Computed values

formula & system & functional & remark & result \\
\hline
OH on S's site in free-standing monolayer PdS2 (pentagonal) & - & rev-vdW-DF2 & a lower bound, as the guest's own compounds aren't counted; not checked against measurements & formation energy of the neutral defect under S-rich conditions, with O from O2 gas and H from H2 gas -0.34 eV; formation energy of the neutral defect under Pd-rich conditions, with O from O2 gas and H from H2 gas -0.63 eV \\
gaseous Co(iPr-amd)2 & name: bis(N,N'-diisopropylacetamidinato)cobalt & B2GP-PLYP-D3(BJ)//ωB97X-D3(BJ) & not checked against measurements; not a one-electron transition, so may not be a spectrum's first strong band & vertical ionisation energy (VIE) 6.95 eV \\
the gas-phase dissociative ionization e⁻ + RhCp(vtms)(CO) → RhCp(vtms)⁺ + CO + 2 e⁻ & vtms: vinyltrimethylsilane & r²SCAN-D4//ωB97X-D3(BJ) & not checked against measurements & thermochemical threshold at 0 K 8.24 eV \\
reconstructed clean monoclinic HfO2(001) in which each replaced O then gave way to 2 Br, at 2.8 per nm² & recoil ejection of HfBr2 from the surface, outward normal recoil on the HfBr2 moiety as a whole, bridging ligands shared with neighbours included, surface coordination 3 Hf-O/2 Br-Hf, Hf 2.47 Å down from the highest atom, 1.06 nm² surface cell, 0 K & r2SCAN & not checked against measurements & rigid separation energy of neutral HfBr2 from the surface (no atoms relaxed) 14.81 eV \\
gas-phase formation of TaH2(CH3)3 and AlH2Cl from TaH(CH3)3Cl and AlH3 via ligand exchange & - & ωB97M-V//ωB97X-D3(BJ) & not checked against measurements & ΔHr(T = 298 K) 13.7 kJ/mol; Gibbs free energy of reaction at 100 °C and 1 bar 2.5 kJ/mol; Gibbs free energy of reaction at 200 °C and 1 bar -0.4 kJ/mol; Gibbs free energy of reaction at 300 °C and 1 bar -3.3 kJ/mol; Gibbs free energy of reaction at 400 °C and 1 bar -6.2 kJ/mol \\
adsorbed W monomer at a type-B step (triangular microfacet) on Ir(111) & - & transition-state theory on RPBE with r²SCAN+rVV10's prefactor & the same calculation in r2SCAN+rVV10 missed its lab check on barriers; the search for paths was incomplete; the adatom is metastable, as it's lower once it enters or rearranges the surface; a saddle lies slightly off the traced path; the prefactor is assumed, and may be tenfold off & periphery-diffusion hopping rate per path along the foot of the step at 25 °C 0.013 s⁻¹; periphery-diffusion hopping rate per path along the foot of the step at 100 °C 10 s⁻¹; periphery-diffusion hopping rate per path along the foot of the step at 250 °C 20000 s⁻¹; periphery-diffusion hopping rate per path along the foot of the step at 400 °C 1.3e+06 s⁻¹ \\
hydrolysis of the Y–O bond in the Y2O3 cluster model Y(OH)2(H2O)-OY(OH)2(H2O) by H2O in aqueous solution & extra explicit H2O: 3, medium: pure water, reaction: hydrolysis & ωB97M-V/SMD//B3LYP-D4 & this method missed its lab check; the change with temperature is unreliable; the metal has fewer neighbors than in many solids, so may react far more easily than its film; the metal may hold too few waters; ωB97M-V's barriers on metals are below measured ones; forms with a further bridge, which can be much lower, were left out & ΔG‡(80 °C, largest rise from reactants or any earlier minimum) 38.6 kJ/mol; per-bond log10 TST rate (rate in s⁻¹) in water alone at T = 80 °C 7.2; ΔG‡(160 °C, largest rise from reactants or any earlier minimum) 41.4 kJ/mol; per-bond log10 TST rate (rate in s⁻¹) in water alone at T = 160 °C 8.0 \\
amorphous In-Ga-Zn oxide (In:Ga:Zn = 1:1:2) & In atom (bonded to 5 O; 3.20 Å from the defect) at interstitial H (charge -1; as a hydroxyl; nearest metals Zn at 2.5 Å, Zn at 2.6 Å, Ga at 2.7 Å, In at 2.9 Å and Zn at 3.0 Å) & LAK on r²SCAN geometries & such values missed their lab check, which had only other elements; a learned potential made the glass; metals trap two of the electrons, and in HSE06 such forms are almost never as stable as charge +1; includes a lasting rearrangement of the glass & C_Q(¹¹⁵In) 199 MHz \\